Computed values

Compound; System; Theory; Remark; Result
Cl-terminated Si(111) (one Cl per top Si atom) with 5.2 Cl per nm² replaced by F; reaction Cl(surface) + HF(g) → F(surface) + HCl(g), surface area of 1.15 nm² per cell; HSE06//r²SCAN+rVV10; r2SCAN+rVV10 missed its lab check on metals; "mean reaction energy between zero coverage and this coverage -0.22 eV; average reaction energy from 2.6 per nm² to this coverage -0.20 eV"
initially bare Al(111), after adsorbing 10.9 Br per nm²; reaction HBr(g) → Br(surface) + 1/2 H2(g), 0.83 nm² cell; r²SCAN+rVV10; "this method missed its lab check; a rebuilt layer, which a real surface needn't reach"; mean reaction energy between zero coverage and this coverage -1.39 eV
OH-terminated a-Al2O3 (rearranged) after substitution of F for 1.8 OH per nm²; reaction OH(surface) + 1/2 F2(g) → F(surface) + 1/2 O2(g) + 1/2 H2(g), surface area of 1.11 nm² per cell; rev-vdW-DF2//r²SCAN+rVV10; "not checked against measurements; one patch of a glass that a learned potential made"; mean reaction energy between zero coverage and this coverage -0.78 eV
initially bare AlN(10-10), after adsorbing 2.2 F per nm²; reaction 1/2 F2(g) → F(surface), 0.93 nm² cell; rev-vdW-DF2//r²SCAN+rVV10; not checked against measurements; mean reaction energy between zero coverage and this coverage -3.70 eV
initially bare Mo(100), after adsorbing 20.2 Cl per nm²; reaction 1/2 Cl2(g) → Cl(surface), 0.79 nm² cell; RPBE//r²SCAN+rVV10; "r2SCAN+rVV10 missed its lab check; a rebuilt layer, which a real surface needn't reach; its electronic state is in doubt; r2SCAN+rVV10's magnetism here may be an artefact"; "mean reaction energy between zero coverage and this coverage -1.42 eV; average reaction energy from 15.2 per nm² to this coverage -0.53 eV"
HfO2 (amorphous, initially bare) after HCl adsorption to a surface coverage of 5.0 per square nanometer; reaction HCl(g) → HCl(surface, split or whole), surface area of 1.20 nm² per cell; rev-vdW-DF2//r²SCAN+rVV10; "not checked against measurements; a rebuilt layer, which a real surface needn't reach; one patch of a glass that a learned potential made"; "mean reaction energy between zero coverage and this coverage -1.51 eV; average reaction energy from 2.5 per nm² to this coverage -1.20 eV"
H/Pt(111) with 11.2 H atoms nm⁻² adsorbed on the originally clean surface; reaction H(g) → H(surface), surface area of 0.80 nm² per cell; r²SCAN+rVV10; "this method missed its lab check; r2SCAN+rVV10's magnetism here may be an artefact"; mean reaction energy between zero coverage and this coverage -2.84 eV
F-bearing a-SiO2 + 0.7 HF(ads)/nm² in a rearranged geometry; reaction HF(g) → HF(surface, split or whole), surface area of 1.45 nm² per cell; rev-vdW-DF2//r²SCAN+rVV10; "not checked against measurements; a rebuilt layer, which a real surface needn't reach; one patch of a glass that a learned potential made"; mean reaction energy between zero coverage and this coverage -0.97 eV
Br/Cu(110) with 8.4 Br atoms nm⁻² adsorbed on the originally clean surface; reaction 1/2 Br2(g) → Br(surface), surface area of 0.72 nm² per cell; rev-vdW-DF2//r²SCAN+rVV10; r2SCAN+rVV10 missed its lab check; "mean reaction energy between zero coverage and this coverage -1.77 eV; average reaction energy from 5.6 per nm² to this coverage -1.20 eV"
In2O3(111) (bixbyite phase, hydroxylated, 3.4 μ-OH/nm²) + 3.4 adsorbed HCl/nm²; reaction HCl(g) → HCl(surface, split or whole), surface area of 1.78 nm² per cell; RPBE//r²SCAN+rVV10; "not checked against measurements; a rebuilt layer, which a real surface needn't reach"; "mean reaction energy between zero coverage and this coverage -0.94 eV; average reaction energy from 2.3 per nm² to this coverage -0.69 eV"
initially clean w-ZnO(10-10) with 3.0 nm⁻² O exchanged for S; reaction O(surface) + H2S(g) → S(surface) + H2O(g), surface area of 1.34 nm² per cell; HSE06//r²SCAN+rVV10; not checked against measurements; "mean reaction energy between zero coverage and this coverage -1.22 eV; average reaction energy from 1.5 per nm² to this coverage -1.20 eV"
fluorinated MgO(111), with 13.1 bridging F per nm², after replacing 4.4 O per nm² by 2 F each; reaction O(surface) + 2 HF(g) → 2 F(surface) + H2O(g), 0.92 nm² cell; RPBE//r²SCAN+rVV10; "not checked against measurements; a rebuilt layer, which a real surface needn't reach"; "mean reaction energy between zero coverage and this coverage -1.65 eV; average reaction energy from 3.3 per nm² to this coverage -2.44 eV"
β-Si3N4 (0001) facet capped with 6.0 F and 6.0 NH per nm² and further modified by swapping out single N atoms for 3 F each at a density of 0.7 swaps per nm²; reaction N(surface) + 3 HF(g) → 3 F(surface) + NH3(g), surface area of 1.50 nm² per cell; RPBE//r²SCAN+rVV10; "not checked against measurements; a rebuilt layer, which a real surface needn't reach"; mean reaction energy between zero coverage and this coverage -2.11 eV
clean p(2×2)-reconstructed Ge(100) surface with asymmetric (buckled) dimers after uptake of 3.1 H atoms/nm²; reaction H(g) → H(surface), surface area of 1.28 nm² per cell; r²SCAN+rVV10; this method missed its lab check on metals; mean reaction energy between zero coverage and this coverage -2.96 eV
initially bare Si0.5Ge0.5(100), with buckled dimers (p(2×2)), after adsorbing 4.9 F per nm²; reaction HF(g) → F(surface) + 1/2 H2(g), surface area of 1.23 nm² per cell; RPBE//r²SCAN+rVV10; "r2SCAN+rVV10 missed its lab check on metals; a rebuilt layer, which a real surface needn't reach; one random arrangement of the alloy"; mean reaction energy between zero coverage and this coverage -1.36 eV
RuAl(110) slab, initially bare, with H surface coverage of 23.9 atoms per square nanometre; reaction 1/2 H2(g) → H(surface), surface area of 1.00 nm² per cell; RPBE//r²SCAN+rVV10; "r2SCAN+rVV10 missed its lab check; r2SCAN+rVV10's magnetism here may be an artefact"; "mean reaction energy between zero coverage and this coverage -0.28 eV; average reaction energy from 16.0 per nm² to this coverage -0.07 eV"
hydroxylated rutile SnO2(110), with 4.7 terminal OH and 4.7 bridging OH per nm², after replacing 7.0 OH per nm² by F; reaction OH(surface) + HF(g) → F(surface) + H2O(g), surface area of 1.29 nm² per cell; HSE06//r²SCAN+rVV10; "not checked against measurements; sensitive to the slab's thickness"; "mean reaction energy between zero coverage and this coverage -0.11 eV; average reaction energy from 4.7 per nm² to this coverage 0.16 eV"
GaN(10-10) slab with 1.0 HF per nm² adsorbed on its originally bare surface; reaction HF(g) → HF(surface, split or whole), surface area of 0.99 nm² per cell; rev-vdW-DF2//r²SCAN+rVV10; not checked against measurements; mean reaction energy between zero coverage and this coverage -2.53 eV
NiAl(110) slab, initially bare, with Cl surface coverage of 8.7 atoms per square nanometre; reaction Cl(g) → Cl(surface), surface area of 0.92 nm² per cell; rev-vdW-DF2//r²SCAN+rVV10; r2SCAN+rVV10 missed its lab check; mean reaction energy between zero coverage and this coverage -3.41 eV
initially bare anatase TiO2(101), after replacing 2.6 O per nm² by S; reaction O(surface) + H2S(g) → S(surface) + H2O(g), surface area of 1.16 nm² per cell; rev-vdW-DF2//r²SCAN+rVV10; not checked against measurements; "mean reaction energy between zero coverage and this coverage 0.21 eV; average reaction energy from 1.7 per nm² to this coverage 0.18 eV"
InP(110) slab with 4.1 HBr per nm² adsorbed on its originally bare surface; reaction HBr(g) → HBr(surface, split or whole), surface area of 1.47 nm² per cell; (RPA+rSE)@PBEsol//r²SCAN+rVV10; r2SCAN+rVV10 missed its lab check on metals; mean reaction energy between zero coverage and this coverage -1.87 eV
initially bare Ag(111), after adsorbing 20.8 Cl per nm²; reaction Cl(g) → Cl(surface), 0.86 nm² cell; RPBE//r²SCAN+rVV10; "r2SCAN+rVV10 missed its lab check; a rebuilt layer, which a real surface needn't reach"; mean reaction energy between zero coverage and this coverage -2.10 eV
hydroxylated β-Ga2O3(010), with 5.8 terminal OH and 5.8 bridging OH per nm², after replacing 0.7 OH per nm² by Br; reaction OH(surface) + HBr(g) → Br(surface) + H2O(g), 1.37 nm² cell; r²SCAN+rVV10; not checked against measurements; mean reaction energy between zero coverage and this coverage -0.72 eV
initially bare (100) surface of TiN after replacing 11.2 N per nm² with 2 O each; reaction N(surface) + 2 H2O(g) → 2 O(surface) + NH3(g) + 1/2 H2(g), surface area of 0.71 nm² per cell; rev-vdW-DF2//r²SCAN+rVV10; "not checked against measurements; a rebuilt layer, which a real surface needn't reach"; "mean reaction energy between zero coverage and this coverage -2.08 eV; average reaction energy from 8.4 per nm² to this coverage -2.05 eV"
initially bare CoSi2(111), ending in a Si-Co-Si trilayer, after adsorbing 12.8 F per nm²; reaction 1/2 F2(g) → F(surface), surface area of 1.10 nm² per cell; RPBE//r²SCAN+rVV10; "not checked against measurements; a rebuilt layer, which a real surface needn't reach"; "mean reaction energy between zero coverage and this coverage -3.73 eV; average reaction energy from 8.2 per nm² to this coverage -3.53 eV"
diamond(100)(2×1) + 23.7 O/nm², adsorbed on the bare symmetric-dimer surface; reaction O(g) → O(surface), surface area of 1.01 nm² per cell; r²SCAN+rVV10; "this method missed its lab check on metals; a rebuilt layer, which a real surface needn't reach; r2SCAN+rVV10's magnetism here may be an artefact"; mean reaction energy between zero coverage and this coverage -5.40 eV
initially bare Ru(0001), after adsorbing 15.9 H per nm²; reaction 1/2 H2(g) → H(surface), 0.76 nm² cell; rev-vdW-DF2//r²SCAN+rVV10; r2SCAN+rVV10 missed its lab check; "mean reaction energy between zero coverage and this coverage -0.55 eV; average reaction energy from 11.9 per nm² to this coverage -0.51 eV"
Cl/Pd(110) with 7.0 Cl atoms nm⁻² adsorbed on the originally clean surface; reaction 1/2 Cl2(g) → Cl(surface), surface area of 0.86 nm² per cell; RPBE//r²SCAN+rVV10; "r2SCAN+rVV10 missed its lab check; its electronic state is in doubt; r2SCAN+rVV10's magnetism here may be an artefact"; "mean reaction energy between zero coverage and this coverage -1.21 eV; average reaction energy from 4.7 per nm² to this coverage -0.75 eV"
Ir(111), with a quarter layer of O in fcc hollows (2×2), after adsorbing 15.7 Cl per nm²; reaction HCl(g) → Cl(surface) + 1/2 H2(g), surface area of 1.02 nm² per cell; r²SCAN+rVV10; "this method missed its lab check; a rebuilt layer, which a real surface needn't reach"; mean reaction energy between zero coverage and this coverage 0.00 eV
Y2O3(111) (bixbyite phase, hydroxylated, 3.1 μ-OH/nm²) + 3.1 adsorbed HF/nm²; reaction HF(g) → HF(surface, split or whole), surface area of 1.94 nm² per cell; RPBE//r²SCAN+rVV10; "not checked against measurements; a rebuilt layer, which a real surface needn't reach"; "mean reaction energy between zero coverage and this coverage -1.57 eV; average reaction energy from 2.1 per nm² to this coverage -1.49 eV"